Simulation summary

MACE-MPA-0 (machine-learned potential) predicts that FeCo4Ga3 (P4/mmm) has a Hill shear modulus of 88.41 GPa, a modulus of elasticity (Hill average) of 228.1 GPa, a C11 of 258.5 GPa, a C12 of 141.7 GPa, a C13 of 144.8 GPa and a C33 of 251.2 GPa.
PET-MAD-S 1.6 (machine-learned potential) predicts that AlRuTa (I4mm) has a Hill shear modulus of 95.64 GPa, a modulus of elasticity (Hill average) of 243.0 GPa, a C11 of 321.2 GPa, a C12 of 126.7 GPa, a C13 of 113.3 GPa and a C33 of 250.9 GPa.
PET-OMAD-S (machine-learned potential) gives Mg₄SnZn (P4/mmm) a Hill shear modulus of 16.39 GPa, a modulus of elasticity (Hill average) of 43.45 GPa, a C11 of 64.34 GPa, a C12 of 27.46 GPa, a C13 of 30.93 GPa and a C33 of 66.82 GPa.
DFT-r2SCAN gives CdO (Pm-3n) a Hill shear modulus of 12.93 GPa, a modulus of elasticity (Hill average) of 36.96 GPa, a C11 of 122.2 GPa, a C12 of 68.64 GPa and a C44 of 7.57 GPa.